When Ag1 Co1 Cu2 (Pmm2, orthorhombic) (uniaxial strain ∥ [001]: +1.6%) is calculated with r2SCAN+rVV10, the net magnetic moment μ is 0.42 μ_B/atom.

When RuSe2 (P-3m1) is calculated with LDA, the DOS within ~0.2 eV of EF is 1.165 states/eV per atom, the average electron speed at the Fermi level is 3.053 10⁵ m/s and the energy relative to the pyrite phase is 329.2 meV/atom.